rhombohedral Sn₂Mo₁₅Se₁₉ [R3̄c], -3% biaxial strain in the (0001) plane | PBEsol (remark: without LO-TO splitting) | top zone-centre optical mode: 317 cm-1